Compound  Space group  Theory  Elastic constant C44 [GPa]  Isotropic Poisson ratio (VRH)  Estimated Vickers hardness (empirical correlation) [GPa]
In3Ga2N5  R3m  PET-OMat-S (machine-learned potential)  56.66  0.284  10.09